{"compound": "Tm2W3O12", "space_group": "#32", "method": "r²SCANh", "volume per atom [Å^3/atom]": 16.1}
{"compound": "Li2CuTaTe4", "space_group": "#111", "method": "r²SCAN", "volume per atom [Å^3/atom]": 32.5}
{"compound": "Zr4N3", "space_group": "#123", "method": "r²SCAN", "volume per atom [Å^3/atom]": 13.8}
{"compound": "PtRh3O7", "space_group": "#2", "method": "r²SCAN", "volume per atom [Å^3/atom]": 10.7}